Formula, Symmetry, Case, Functional, Remark, Result
bixbyite scandium oxide, -, Al in an interstitial position, r²SCAN with HSE06 band edges, -, unpaired-electron count n_unp at a net charge of +3 0.00; unpaired-electron count n_unp at a net charge of +1 0.00; unpaired-electron count n_unp at a net charge of 0 1; unpaired-electron count n_unp at a net charge of -1 0.00
Mg4Te3S (010) surface, "Pmn2_1, orthorhombic", "Mg termination above Te, from the bulk band edges", DFT-HSE06, -, IP 6.39 eV
Ho3LiGe2O8F2, "C2/c, monoclinic", "Cl substitutional on O, site 8f at 0.16 0.43 0.37", r²SCAN with HSE06 band edges, -, emission linewidth at 300 K for hole capture by the -1 charge state 0.76 eV
Ir2PuSi2 (101) surface, "P4/nmm, tetragonal", half a plane of Pu termination above IrSi, DFT-r2SCAN, -, surface energy 1.75 J m-2
Al12Co7 (100) surface, "P-1, triclinic", Co termination above 2 Al, DFT-r2SCAN, -, "Co surface-atom displacement along the outward normal, referenced to the slab center -0.08 Å"
Ca2Zr7O16, R-3, "(0001) surface, ending in 3 O over 3 Zr", DFT-r2SCAN, -, filled surface-state level above Ev 0.20 eV; half the trace of the surface stress tensor (tensile positive) 5.3 N/m
double perovskite OsLa2LiO6 (001) surface, -, "half a plane of La2O2 termination above 2 O, LiOs, 2 O, La2O2 and 2 O", DFT-r2SCAN, -, "O surface-atom displacement along the outward normal, referenced to the slab center 0.02 Å; La surface-atom displacement along the outward normal, referenced to the slab center -0.49 Å"
gallium antimonide, -, "Al hopping between interstitial positions, 1+ charge state", DFT-HSE06, -, 3D migration energy barrier Em 1.79 eV
CuYTe2, "P3m1, trigonal", "interstitial Cu, in the growth that favours it most", r²SCAN+rVV10 with HSE06 band edges, -, ΔHf (EF = E_VBM + Eg/2) 0.74 eV
antifluorite rubidium selenide (110) surface, "Fm-3m, cubic", "Rb2Se termination above Rb2Se, from the bulk band edges", DFT-HSE06, -, conduction band minimum below the vacuum level 1.38 eV
aluminum nitride, -, Si substitutional on Al paired with a Ti substitutional on Al, DFT-r2SCAN, -, "pairing energy ((Si_Al-Ti_Al)^•• from Si_Al^• + Ti_Al^•, energy released on pairing) -0.54 eV; pairing energy ((Si_Al-Ti_Al)^• from Si_Al^• + Ti_Al^×, energy released on pairing) 0.14 eV; pairing energy ((Si_Al-Ti_Al)^× from Si_Al^• + Ti_Al′, energy released on pairing) 0.71 eV"
arsenopyrite-type RuSbTe, -, -, r²SCAN with HSE06 band edges, -, p-type Fermi-level pinning energy relative to the valence band maximum 0.29 eV; n-type doping limit below the CBM 0.28 eV
gallium nitride, -, Ge substitutional on Ga paired with a Zn substitutional on Ga, DFT-r2SCAN, -, "pairing energy ((Ge_Ga-Zn_Ga)^× from Ge_Ga^• + Zn_Ga′, energy released on pairing) 0.51 eV"
zircon (ZrSiO4), -, F substitutional on O paired with a La substitutional on Zr, DFT-HSE06, -, (0/1+) donor level above the valence band 0.24 eV; donor ionization energy (0/1+) 6.21 eV
zinc blende boron nitride, -, "Li hopping between interstitial positions, 1+ charge state", RPA+ on HSE06's orbitals, this method missed its lab check, energy barrier for migration in three dimensions 1.81 eV
Zn2SiO4-III, Pnma, Al on Zn's site, r²SCAN with HSE06 band edges, further charges may be stable, (0/1+) donor level above the valence band 4.58 eV; donor ionization energy (0/1+) 0.12 eV